DFT results

crystal, symmetry, case, functional, remark, result
trigonal ordered Ga0.5Al0.5N, P3m1, -, r2SCAN+rVV10, -, total magnetic moment per atom 0.00 μ_B/atom
CsSc2Te2, I4/mmm, -, r²SCAN, the magnetic order is undecided, highest magnetic moment on any atom 0.84 μB; μ0M 0.20 T; absolute value of the spin polarization at EF 93 %; energy by which FM order is favored over the best competing order 2 meV per magnetic atom
tetragonal Co7 Si4 Ti4, P42/nmc, -, r²SCAN, -, highest magnetic moment on any atom 1.13 μB; μ0M 0.32 T; absolute value of the spin polarization at EF 100 %; energy by which FM order is favored over the best competing order 32 meV per magnetic atom
trigonal Pt3 Rh1 Sb4 (10-10) surface, P-3m1, -, r²SCAN, -, E_vac − EF 4.64 eV
tetragonal Cd2 F6 Se1 Si1 (112) surface, I-42d, -, r²SCAN, -, surface energy γ 0.41 J m-2
orthorhombic Hg2 O4 Si1, Fddd, -, "the study of doping limits (r2SCAN+rVV10, against HSE06's band edges)", -, E_pin(p-type) − E_VBM 0.51 eV; n-type doping limit below the conduction band minimum -0.23 eV; minimum of the electron and hole doping limits -0.23 eV
monoclinic Al1 N6 Sc5, C2/m, -, r²SCAN, -, bulk elastic modulus 219 GPa
Ti7C6, P-1, -, r²SCAN, -, rigidity modulus 178 GPa; Young's modulus 420 GPa
beta-Mo2N, -, -, GGA-PBEsol, -, total magnetic moment per atom 0.00 μ_B/atom
MgNi2Ge2, I4/mmm, -, r²SCAN, -, total magnetic moment per atom 0.00 μ_B/atom
rhombohedral Ca1 Na1 Nb1 O6 Ti1, R3, -, GGA-PBEsol, -, bulk elastic modulus 139 GPa
orthorhombic Li1 P3 Si2 (110) surface, Cmc21, slab: large, the study of adsorption in HSE06 (starting from r2SCAN's structures), -, E_ads(H) from HSE06 0.01 eV